First-principles data

Task: estimate the PET-OMat-S (machine-learned potential) result for Cu2LuYTe4 (P2/m).
Answer: ΔHf -0.9 eV atom⁻¹

Q: What does BLYP give for Y2Zn6Ga (P-3m1)?
A: The theoretical energy gap is 0.0 eV.

Q: What does r2SCAN+D3(BJ) give for PbLu2Cl2 (R-3m)?
A: The near-Fermi-level density of states (DOS, window half-width ≈ 0.2 eV) is 0.117 states/eV per atom.

Task: estimate the DFT (PBEsol) result for ScLuN2 (C2/m).
Answer: near-Fermi-level density of states (DOS, window half-width ≈ 0.4 eV) 0.055 states/eV per atom, Voigt–Reuss–Hill shear modulus 157.2 GPa, Young's modulus E in the Hill approximation 372.1 GPa, Poisson's ratio from the Hill-averaged bulk and shear moduli 0.183, aggregate compressional wave velocity VP 6.899 km/s and polycrystalline shear wave velocity 4.296 km/s

Q: What does HSE03+SOC give for K5AuO2Se (P4/mmm)?
A: The theoretical Eg (direct) is 2.408 eV, the reciprocal of the direction-averaged inverse hole effective mass is 2.184 m_e, the Voigt–Reuss–Hill shear modulus is 12.17 GPa, the Young's modulus E in the Hill approximation is 31.53 GPa, the single-crystal elastic constant C11 is 46.75 GPa and the single-crystal elastic constant C12 is 8.15 GPa.

Q: What does r2SCAN meta-GGA give for Ga3InP3Sb (Pm)?
A: The theoretical Eg (direct) is 0.223 eV.

Task: estimate the DFT (PBEsol) result for V4SiTe8 (F-43m).
Answer: net spin moment 0.3 μB per atom

Task: estimate the PET-OMat-S (machine-learned potential) result for ScCaS2 (R-3m).
Answer: volume per atom 20 Å^3/atom

Q: What does HSEsol+SOC give for PdPtRhY (Pmmm)?
A: The theoretical energy gap is 0.0 eV.

Q: What does DFT (PBEsol) give for Ga2MgS3Te (P1)?
A: The relative permittivity εr (electronic contribution, averaged over directions) is 6.389 and the polarization-averaged long-wavelength refractive index is 2.528.

Q: What does r2SCAN+SOC give for ScAgFr2Br2Cl4 (I4/mmm)?
A: The ΔHf is -2.0 eV atom⁻¹.

Task: estimate the HSE06 hybrid DFT result for AlB2-type TiB2 (+1.2% equibiaxial strain in (10-10)).
Answer: near-Fermi-level density of states (DOS, window half-width ≈ 0.2 eV) 0.103 states/eV per atom, energy difference ΔE with respect to the unstrained lattice 5.005 meV/atom and mean in-plane stress σ∥ (positive = tensile) 7.781 GPa